Compound  Symmetry  Case  Method  Remark  Result
Sr4MgZn3  Pmm2  Hf substituting for Sr (next to 2 Mg and 5 Zn), 1 in 16  WC  doubtful: it includes the strain energy of another functional's geometry  substitution energy 1.07 eV
monoclinic Ca$_{3}$ScNBiSb  C2/c, monoclinic  -  PET-OMat-S (machine-learned potential)  -  incompressibility 53 GPa
(100)-oriented orthorhombic PdNi$_{2}$ surface  Immm, orthorhombic  6.5 Å film  r²SCAN  -  WF 4.38 eV
(110)-oriented MnP-type platinum monosilicide surface  -  4.5 Å film  r²SCAN  doubtful  mean density of states in a window of roughly ±0.2 eV centred on E$_{F}$ 0.374 states/eV per atom
Ta2RuAl3  P63/mmc  (10-10) surface, 8.8 Å film  HSEsol+SOC  -  mean density of states in a window of roughly ±0.2 eV centred on E$_{F}$ 0.444 states/eV per atom
IrSnSe4  C2/m  -  HISS  -  mean density of states in a window of roughly ±0.4 eV centred on E$_{F}$ 0.434 states/eV per atom
cubic FeCoGaSi  F$\bar{4}$3m, cubic  -  GGA-PBEsol  -  computed electronic band gap 0.00 eV
(0001)-oriented trigonal Ti$_{6}$Ta$_{2}$Mo surface  P$\bar{3}$, trigonal  5.6 Å film  EAM (force field)  doubtful  surface energy 1.86 J m-2
NbS2F2  P-1  -  rVV10  -  isotropic shear modulus μ (Hill approximation) 22.22 GPa; E$_{VRH}$ 56.66 GPa; Poisson's ratio (Voigt–Reuss–Hill average) 0.275
galena (lead sulphide)  Fm$\bar{3}$m, cubic  neutral Li at an interstitial site, 32-atom cell, Pb-rich  WC  doubtful: it includes the strain energy of another functional's geometry  E$_{form}$ -0.39 eV
monoclinic ordered WS$_{1.5}$Te$_{0.25}$Se$_{0.25}$  Pm, monoclinic  -  GFN1-xTB (tight binding)  doubtful: it relaxed to a cell whose proportions differ from the given one's by over 8%  average volume per atom 17.6 Å³/atom
C40 niobium digermanide  -  neutral Ge on the Nb site, 27-atom cell  HSE  -  mean density of states in a window of roughly ±0.4 eV centred on E$_{F}$ 0.293 states/eV per atom
InGaAsSb  P3m1  Hg substituting for Ga, 1 in 9  vdW-DF-C09  doubtful: it includes the strain energy of another functional's geometry  substitution energy 0.88 eV
rhombohedral TaNb$_{5}$Al$_{7}$  R3m, rhombohedral  -  PBEsol+DMFT  -  largest local d moment surviving at long times in the paramagnet 0.136 μ_B; largest instantaneous d-shell moment m$_{inst}$ 1.753 μ_B; quasiparticle mass enhancement 1.094
hexagonal Y$_{3}$PtAl$_{3}$Si$_{2}$  P$\bar{6}$2m, hexagonal  -  r²SCAN  -  mean density of states in a window of roughly ±0.4 eV centred on E$_{F}$ 0.355 states/eV per atom
monoclinic ordered PtPd$_{3}$As$_{0.5}$P$_{0.5}$  Cm, monoclinic  -  HSE  -  mean density of states in a window of roughly ±0.4 eV centred on E$_{F}$ 0.313 states/eV per atom
Ag14GaGe  Amm2  neutral Ga interstitial, 32-atom cell  WC  -  mean density of states in a window of roughly ±0.4 eV centred on E$_{F}$ 0.255 states/eV per atom
In5PAs3Sb  Imm2  (100) surface, 8.7 Å film  GGA-PBEsol  -  EA 4.05 eV
cubic Sc$_{3}$ZrO  Pm$\bar{3}$m, cubic  neutral Sc on the Zr site, 35-atom cell, from the pure elements  MACE-MPA-0 (machine-learned potential)  -  E$_{form}$ 0.13 eV
(11$\bar{2}$0)-oriented trigonal InSiO$_{3}$ surface  P$\bar{3}$1m, trigonal  7.1 Å film  HISS  -  computed smallest valence-to-conduction band gap at the same k-point 4.421 eV
monoclinic KSnFBr$_{2}$  P2$_{1}$/m, monoclinic  -  r2SCAN+D3(BJ)  -  formation energy from the elements -1.92 eV/atom
(110)-oriented cubic Cs$_{2}$MnCl$_{6}$ surface  Fm$\bar{3}$m, cubic  3.6 Å film  WC  -  ionization energy 6.21 eV
monoclinic ordered SrPb$_{2}$Te$_{0.5}$Se$_{2.5}$  C2/m, monoclinic  -  HSE  -  computed electronic band gap 1.52 eV
2H-NbS2  P63/mmc  -  PBEsol+DMFT  -  largest local d moment surviving at long times in the paramagnet 0.244 μ_B; largest instantaneous d-shell moment m$_{inst}$ 1.692 μ_B
tetragonal YRhPt$_{2}$  P4/mmm, tetragonal  neutral Y on the Pt site, 32-atom cell  r²SCAN  -  mean radial displacement of the defect's first coordination shell (positive outward) 0.062 Å; largest atomic shift in the host crystal 0.194 Å
Rb4CuSi2O7  P-1  neutral O vacancy (site 4 of 4), 28-atom cell  r2SCAN+D4  doubtful  computed largest gap near E$_{F}$ 1.023 eV
Y2OS2  P21/c  P substituting for S (5-fold site), 1 in 16  DD-r2SCANH  doubtful  computed largest gap near E$_{F}$ 2.073 eV
USbTe  P4/nmm  neutral U vacancy, 24-atom cell, from the pure elements  PET-OMat-S (machine-learned potential)  -  E$_{form}$ 1.27 eV
rhombohedral CdAl$_{2}$SnO$_{6}$  R3, rhombohedral  neutral Al-site vacancy (site 1 of 2), 40-atom cell  GGA-PBEsol  -  net μ$_{spin}$ per cell 3 μ_B; maximum spin magnetic moment on a single atom 0.342 μ_B
Ga3Al2NP4  -  (010) film, about 8 Å thick (on the ordered crystal's own axes), with Sb for the outermost P  SG4  -  computed electronic band gap 0.95 eV
TlHF2  I4/mcm  -  GGA-PBEsol  -  wavenumber of the lowest-lying optical phonon at the Brillouin zone centre (negative if imaginary) 35.84 cm⁻¹
trigonal Hf$_{2}$TaS$_{4}$Se$_{2}$  P$\bar{3}$m1, trigonal  substitutional Sb impurity at the S site (site 2 of 2), 1 in 16  r²SCAN  doubtful: it includes the strain energy of another functional's geometry  substitution energy 3.31 eV